First-principles data

ilmenite-type LiNbO3(11-20), thickness t = 5.2 Å by MACE-MPA-0+D3(BJ) (machine-learned potential) -> surface energy per unit area 0.85 J m⁻²
Ti2SiGe(100) [Pmn2_1], thickness t = 9.2 Å by BLYP -> surface energy per unit area 1.17 J m⁻²